We ran HSE06+D3(BJ) on Zr3VS3Se5 (No. 156) and found that its spin polarisation near the Fermi level is 28.22 % and its maximum local spin moment is 1.631 μ_B. We ran DFT (r2SCAN) on HoNi3B2 (No. 191) (remark: not the ground state) and found that its spin polarisation near the Fermi level is -61.12 % and its maximum local spin moment is 3.636 μ_B. We ran DFT (PBEsol) on MoNi7 (Fm-3m) (-1.5% biaxial strain in the (001) plane) and found that its spin polarisation near the Fermi level is -24.18 %, its maximum local spin moment is 0.612 μ_B, its E(ε) − E(0) is 4.673 meV per atom and its average in-plane stress (tensile positive) is -4.525 GPa. We ran vdW-DF2 on Sr2LuRuO6 (No. 123) (remark: not the ground state; doubtful) and found that its spin polarisation near the Fermi level is 46.58 %. When VTiMoS6 (No. 156) is calculated with rVV10, the spin polarisation near the Fermi level is -32.62 % and the maximum local spin moment is 0.822 μ_B. We ran MS2 on Cs2KVI6 (No. 225) and found that its spin polarisation near the Fermi level is 96.39 % and its maximum local spin moment is 1.991 μ_B. When CrMoPt6 (No. 187) is calculated with HISS, the spin polarisation near the Fermi level is 7.46 % and the maximum local spin moment is 3.553 μ_B. When Mn7Pb (Fm-3m) (on the lattice of Mn7Ge) is calculated with DFT (r2SCAN), the spin polarisation near the Fermi level is -52.32 % and the maximum local spin moment is 3.778 μ_B. We ran DFT (r2SCAN) on Pt4NiHg (No. 123) (remark: doubtful) and found that its spin polarisation near the Fermi level is -27.04 %. We ran DFT (LDA) on CrPt7 (No. 225) (remark: doubtful) and found that its spin polarisation near the Fermi level is 30.46 %. We ran DFT (r2SCAN) on YReCo4 (No. 216) and found that its spin polarisation near the Fermi level is -74.68 %. We ran r2SCAN+rVV10 on CrTiH5 (No. 71) (remark: doubtful) and found that its spin polarisation near the Fermi level is -48.16 %. When MnRu5Si4 (P4/mmm) is calculated with DFT (PBEsol) (remark: not the ground state; doubtful), the spin polarisation near the Fermi level is 62.14 %. We ran DFT (r2SCAN) on BaMoF6 (No. 148) and found that its spin polarisation near the Fermi level is 100 % and its maximum local spin moment is 1.742 μ_B. We ran r2SCAN+rVV10 on CoNiCl6 (No. 162) and found that its spin polarisation near the Fermi level is 70.26 % and its maximum local spin moment is 1.015 μ_B. When Mn6NiBi2 (No. 189) is calculated with r2SCAN+rVV10 (remark: doubtful), the spin polarisation near the Fermi level is 22.83 %. We ran DFT (PBEsol) on CdCoF5 (No. 71) (strained +1.2% in shear between [010] and [001]) (remark: doubtful: two programs disagree under PBEsol) and found that its spin polarisation near the Fermi level is -85.44 %. We ran DFT (PBEsol) on CoO (No. 216) (magnetic configuration: parallel) (remark: doubtful) and found that its spin polarisation near the Fermi level is 7.44 %. We ran MS2 on Cs2KVCl6 (No. 225) and found that its spin polarisation near the Fermi level is 100 % and its maximum local spin moment is 1.886 μ_B. We ran DFT (r2SCAN) on TiHf2VO8 (No. 21) (biaxial ε_∥ = +1%, (100) plane) and found that its spin polarisation near the Fermi level is 98.50 %, its maximum local spin moment is 0.878 μ_B and its average in-plane stress (tensile positive) is 2.101 GPa. When CeAu2In (Fm-3m) is calculated with DFT (PBEsol), the spin polarisation near the Fermi level is 50.81 % and the maximum local spin moment is 0.394 μ_B. We ran DFT (PBEsol) on FeCo4Ni8 (No. 12) (under an applied pressure of 8 GPa) and found that its spin polarisation near the Fermi level is -59.21 % and its maximum local spin moment is 2.586 μ_B. We ran v2-sregTM on TiAg2Al (P4/mmm) (remark: doubtful) and found that its spin polarisation near the Fermi level is 12.34 %. When Ru3CoAgAl4 (No. 42) is calculated with DFT (r2SCAN), the spin polarisation near the Fermi level is -4.37 % and the maximum local spin moment is 2.115 μ_B.